{"formula": "aqueous [Mo(NH3)(OH)(H2O)4]²⁺", "case": "octahedral, quartet", "xc": "ωB97M-V/SMD//B3LYP-D4 with no outer waters", "Mo-NH3 bond order (Wiberg)": 0.43, "Wiberg index W_Mo–OH": 0.70, "WBI_min(Mo–OH2)": 0.27, "maximum Mo–OH₂ Wiberg bond index": 0.35}